Calculations on a neutral Sn atom on Ga's site in GaAs (111)A (clean, 2x2 reconstruction) (1.66 nm² cell) with r2SCAN+rVV10 (remark: this method missed its lab check) yield an E_seg (atomic layer 5 → 1, negative = favorable) of -0.63 eV and a seg. energy (5th → 3rd atomic plane, negative if the 3rd is preferred) of -0.20 eV.
With HSE06-D3(BJ)//r2SCAN+rVV10, we obtain for a neutral Ga atom on Si's site in (11-20)-oriented 4H-SiC with its surface capped by H atoms (1.07 nm² cell) (remark: r2SCAN+rVV10 missed its lab check; its electronic state is in doubt) an E_seg(5→1), negative when segregation is favoured of -0.05 eV, a segregation energy from the fifth atomic layer to the second atomic layer (negative if favourable) of 0.05 eV, an E_seg,5→3 (negative if favorable) of -0.02 eV, a segregation energy from the fifth atomic layer to the fourth atomic layer (negative if favourable) of 0.00 eV and a segregation energy from the fifth atomic layer to the top atomic layer, with that site's H gone to the gas as ½ H2 (negative if favourable) of -1.32 eV.